First-principles data

## bond-breaking step HCOOH* → COOH* + H* on fluorine-precovered molybdenum (110), 10.7 F nm⁻², in-plane cell area 1.12 nm²
harmonic transition-state theory on r2SCAN+rVV10//rev-vdW-DF2 results
remark: the same calculation in rev-vdW-DF2 missed its lab check on clean surfaces' barriers; the layer rearranges into a higher form than its reference, and a lower one may exist; the layer has a lower arrangement that the search missed; the barrier may be too high, as the path starts above the reactants' lowest state
log10 of the forward rate constant in s⁻¹ at 200 °C: 9.1
log10 of the forward rate constant in s⁻¹ at 300 °C: 9.8
log10 of the forward rate constant in s⁻¹ at 400 °C: 10.3
log10 of the reverse rate coefficient in s⁻¹ per surface site at 300 °C, for unit coverages of the reacting species: 3.9

## BHCl2(a) → BCl2(a) + H(a) on the Ir(111) facet
harmonic transition-state theory on RPBE//rev-vdW-DF2 results
remark: the saddle is mainly another motion than the bond's breaking
log10 of the forward rate constant in s⁻¹ at 200 °C: 11.4
log10 of the forward rate constant in s⁻¹ at 300 °C: 11.7
log10 of the forward rate constant in s⁻¹ at 400 °C: 12.0
log10 of the reverse rate coefficient in s⁻¹ per surface site at 300 °C, for unit coverages of the reacting species: 3.7
log₁₀ of the surface reaction probability per collision from the gas phase at 300 °C: -4.5

## reaction C2H6* → 2 CH3* on N-terminated ε-TaN(10-11)
harmonic transition-state theory on rev-vdW-DF2 results
remark: this method missed its lab check on barriers
log10 of the forward rate constant in s⁻¹ at 200 °C: -5.0
log10 of the forward rate constant in s⁻¹ at 300 °C: -1.9
log10 of the forward rate constant in s⁻¹ at 400 °C: 0.2
log10 of the reverse rate coefficient in s⁻¹ per surface site at 300 °C, for unit coverages of the reacting species: -10.1
log₁₀ of the surface reaction probability per collision from the gas phase at 300 °C: -12.5

## bond cleavage in CH3CH2I* yielding CH2CH2I* and H* on the (0001) facet of Ru after preadsorption of 1.9 C5H4Et per nm², in-plane cell area 1.59 nm²
harmonic transition-state theory on rev-vdW-DF2 results
remark: this method missed its lab check on clean surfaces' barriers; the saddle is mainly another motion than the bond's breaking; may be too fast, as any rise to the separated fragments isn't counted; a reactant or product has no intact minimum; further bonds break past the saddle
log10 of the forward rate constant in s⁻¹ at 200 °C: 12.7
log10 of the forward rate constant in s⁻¹ at 300 °C: 12.8
log10 of the forward rate constant in s⁻¹ at 400 °C: 12.8

## loss of SiCl from cyclo[CH(SiCl)CHCHCHCH](a) to give Cp(a) + SiCl(a) on tetragonal-phase MoSi2 (Si-terminated (112) surface)
harmonic transition-state theory on r2SCAN+rVV10//rev-vdW-DF2 results
remark: the same calculation in rev-vdW-DF2 missed its lab check on barriers; the surface itself rearranges
log10 of the forward rate constant in s⁻¹ at 200 °C: 4.4
log10 of the forward rate constant in s⁻¹ at 300 °C: 6.1
log10 of the forward rate constant in s⁻¹ at 400 °C: 7.3

## Sc(C5H5)2Cl* + AlCl2* → Sc(C5H5)2* + AlCl3* on Al3Sc(111) (Al/Sc-terminated)
harmonic transition-state theory on rev-vdW-DF2 results
remark: this method missed its lab check on barriers
base-10 logarithm of the per-site forward rate constant in s⁻¹ at 200 °C and unit coverages: 8.5
base-10 logarithm of the per-site forward rate constant in s⁻¹ at 300 °C and unit coverages: 9.2
base-10 logarithm of the per-site forward rate constant in s⁻¹ at 400 °C and unit coverages: 9.7
log10 of the reverse rate coefficient in s⁻¹ per surface site at 300 °C, for unit coverages of the reacting species: 11.1

## reaction AlH3(N(CH3)3)* → AlH3* + N(CH3)3* on Al/Ni-terminated NiAl(110) precovered with 22.4 Ni per nm², in-plane cell area 0.94 nm²
harmonic transition-state theory on RPBE//rev-vdW-DF2 results
remark: a bond is so stretched that an adsorbate may be little more than its pieces; an adsorbed state may be short-lived; it may split as it lands; the barrier may be far too high, as the path may not begin at the reactant's lowest pose; only an estimate, as no saddle converged; may be too fast, as any rise to the separated fragments isn't counted
log10 of the forward rate constant in s⁻¹ at 200 °C: 4.2
log10 of the forward rate constant in s⁻¹ at 300 °C: 5.8
log10 of the forward rate constant in s⁻¹ at 400 °C: 6.9

## reaction H2* → 2 H* on Sc/Si-terminated ScSi(010) (axes c < a < b)
harmonic transition-state theory on optB88-vdW//rev-vdW-DF2 results
remark: the same calculation in rev-vdW-DF2 missed its lab check on barriers; the program warned about an electronic state
log10 of the forward rate constant in s⁻¹ at 200 °C: 7.3
log10 of the forward rate constant in s⁻¹ at 300 °C: 8.1
log10 of the forward rate constant in s⁻¹ at 400 °C: 8.7
log10 of the reverse rate coefficient in s⁻¹ per surface site at 300 °C, for unit coverages of the reacting species: 3.7
log₁₀ of the surface reaction probability per collision from the gas phase at 300 °C: -3.9

## the reaction CH3C(CH)CH2* → CH3C(CH)CH* + H* on Al/Rh-terminated RhAl(110)
harmonic transition-state theory on rev-vdW-DF2 results
remark: this method missed its lab check on barriers
log10 of the forward rate constant in s⁻¹ at 200 °C: 8.3
log10 of the forward rate constant in s⁻¹ at 300 °C: 9.2
log10 of the forward rate constant in s⁻¹ at 400 °C: 9.8
log10 of the reverse rate coefficient in s⁻¹ per surface site at 300 °C, for unit coverages of the reacting species: 8.9

## surface reaction SiCl4_ads → SiCl3_ads + Cl_ads on NiSi(111), Ni/Si termination
harmonic transition-state theory on r2SCAN+rVV10//rev-vdW-DF2 results
remark: the same calculation in rev-vdW-DF2 missed its lab check on barriers
log10 of the forward rate constant in s⁻¹ at 200 °C: 6.0
log10 of the forward rate constant in s⁻¹ at 300 °C: 7.1
log10 of the forward rate constant in s⁻¹ at 400 °C: 7.9
log10 of the reverse rate coefficient in s⁻¹ per surface site at 300 °C, for unit coverages of the reacting species: -7.5
log₁₀ of the surface reaction probability per collision from the gas phase at 300 °C: -5.2

## the reaction H2O* → OH* + H* on Rh(111) precovered with 9.9 CO per nm², 1.01 nm² cell
harmonic transition-state theory on optB88-vdW//rev-vdW-DF2 results
remark: the same calculation in rev-vdW-DF2 missed its lab check on clean surfaces' barriers
log10 of the forward rate constant in s⁻¹ at 200 °C: -1.0
log10 of the forward rate constant in s⁻¹ at 300 °C: 1.5
log10 of the forward rate constant in s⁻¹ at 400 °C: 3.2
log10 of the reverse rate coefficient in s⁻¹ per surface site at 300 °C, for unit coverages of the reacting species: 7.0
log₁₀ of the reaction probability per gas-surface collision at 300 °C, without blocking by the layer: -8.2

## CH3CH(a) → CH3(a) + CH(a) at the Si-terminated WSi2(112) surface, tetragonal polymorph
harmonic transition-state theory on RPBE//rev-vdW-DF2 results
remark: the surface itself rearranges
log10 of the forward rate constant in s⁻¹ at 200 °C: -6.1
log10 of the forward rate constant in s⁻¹ at 300 °C: -2.7
log10 of the forward rate constant in s⁻¹ at 400 °C: -0.3
log10 of the reverse rate coefficient in s⁻¹ per surface site at 300 °C, for unit coverages of the reacting species: -10.9

## Cu(acac)2* → Cu(CH3C(O)CHC(CH2)O)(acac)* + H* on Cu(111), acac: acetylacetonate
harmonic transition-state theory on RPBE//rev-vdW-DF2 results
remark: the reactant is unbound in this method, so this means little
log10 of the forward rate constant in s⁻¹ at 200 °C: -2.5
log10 of the forward rate constant in s⁻¹ at 300 °C: 0.1
log10 of the forward rate constant in s⁻¹ at 400 °C: 1.9

## SiI2CH3(a) → SiICH3(a) + I(a) on the Si-terminated (111) face of TiSi2, Strukturbericht C54
harmonic transition-state theory on RPBE//rev-vdW-DF2 results
log10 of the forward rate constant in s⁻¹ at 200 °C: 12.3
log10 of the forward rate constant in s⁻¹ at 300 °C: 12.4
log10 of the forward rate constant in s⁻¹ at 400 °C: 12.5
log10 of the reverse rate coefficient in s⁻¹ per surface site at 300 °C, for unit coverages of the reacting species: 10.1

## the reaction cyclo[CCCHCHCH]* → CHCHCCCH* on Co/Si-terminated CoSi(100) precovered with 16.2 Si per nm², 1.17 nm² cell
harmonic transition-state theory on RPBE//rev-vdW-DF2 results
remark: the surface itself rearranges; the layer rearranges into a lower form than its reference; the barrier may be far too high, as the path may not begin at the reactant's lowest pose; the layer is metastable
log10 of the forward rate constant in s⁻¹ at 200 °C: -20.5
log10 of the forward rate constant in s⁻¹ at 300 °C: -14.7
log10 of the forward rate constant in s⁻¹ at 400 °C: -10.6

## SiBrCl* dissociation to SiCl* + Br* over Si-terminated TiSi(210) (lattice constants b < c < a)
harmonic transition-state theory on r2SCAN+rVV10//rev-vdW-DF2 results
remark: the same calculation in rev-vdW-DF2 missed its lab check on barriers
log10 of the forward rate constant in s⁻¹ at 200 °C: 10.8
log10 of the forward rate constant in s⁻¹ at 300 °C: 11.1
log10 of the forward rate constant in s⁻¹ at 400 °C: 11.4
log10 of the reverse rate coefficient in s⁻¹ per surface site at 300 °C, for unit coverages of the reacting species: 11.5